Computed values

Q: What does DFT-PBEsol give for the RhAl(110)/O-terminated α-quartz SiO2(0001) coincidence interface with Si substituted on Al sites (interfacial solute density of one atom per 1.25 nm², 10:6 surface cells in coincidence at 0°, SiO2 side strained by 0.9% and -1.1%) (remark: not checked against measurements; an idealized interface, with no sites tried inside the SiO2; the partner has distorted)?
A: The E_seg,min (from a substitutional site in bulk RhAl, negative if bound) is -0.77 eV.

Task: estimate the RPBE result for P substituting for Rh at the Σ5 (310)[001] symmetric tilt grain boundary in CsCl-type RhAl (one solute atom per 0.84 nm²) (remark: not checked against measurements; the solute relaxes over 1 Å off that site).
Answer: E_seg,min (from a substitutional site in bulk RhAl, negative if bound) -2.21 eV